Simulation summary

| crystal | space group | case | functional | remark | result |
|---|---|---|---|---|---|
| tetragonal Al3Hf | I4/mmm | freestanding 0.7-nm-thick (112)-oriented thin film, D022 structure, 3 atomic layers, 300 K, current along [1-10] | DFT-r2SCAN | not checked against measurements | ballistic-limit G/W (chemical potential shift Δμ = -0.2 eV) 4.70 G₀/nm; ballistic-limit G/W (chemical potential shift Δμ = -0.1 eV) 4.85 G₀/nm; ballistic-limit G/W (chemical potential shift Δμ = +0.1 eV) 4.12 G₀/nm; ballistic-limit G/W (chemical potential shift Δμ = +0.2 eV) 4.07 G₀/nm |
| orthorhombic HfSi2 | Cmcm | freestanding 1.82-nm-thick (001)-oriented thin film, 10 atomic layers, 300 K, current along [100] | PBEsol on rescaled r2SCAN geometries | not checked against measurements | conductance per unit width in the ballistic limit 6.47 G₀/nm; ballistic Landauer conductance per cross-sectional area G/A 0.277 ×10¹⁵ S/m²; conductance per unit cross section relative to bulk in the ballistic limit 0.740; fraction of bulk conductivity at the same constant scattering time 0.498 |
| orthorhombic ZrSi2 | Cmcm | freestanding 0.55-nm-thick (001)-oriented thin film, 3 atomic layers, 300 K, current along [100] | PBEsol + non-self-consistent spin-orbit coupling on rescaled r2SCAN geometries | not checked against measurements | ballistic-limit G/W (chemical potential shift Δμ = -0.2 eV) 4.74 G₀/nm; ballistic-limit G/W (chemical potential shift Δμ = -0.1 eV) 4.96 G₀/nm; ballistic-limit G/W (chemical potential shift Δμ = +0.1 eV) 5.25 G₀/nm; ballistic-limit G/W (chemical potential shift Δμ = +0.2 eV) 4.67 G₀/nm |
| orthorhombic Ni2Si | Pnma | freestanding 0.74-nm-thick (010)-oriented thin film, 4 atomic layers, 300 K, current along [100] | PBEsol on rescaled r2SCAN geometries | not checked against measurements | ballistic-limit G/W (chemical potential shift Δμ = -0.2 eV) 4.31 G₀/nm; ballistic-limit G/W (chemical potential shift Δμ = -0.1 eV) 4.46 G₀/nm; ballistic-limit G/W (chemical potential shift Δμ = +0.1 eV) 6.26 G₀/nm; ballistic-limit G/W (chemical potential shift Δμ = +0.2 eV) 7.01 G₀/nm |